rhombohedral LaLiSTe (R-3m) (+1.5% biaxial strain in the (10-10) plane, other dimensions held) was studied in HSE12s (remark: without LO-TO splitting), where its top zone-centre optical mode equals 302 1/cm.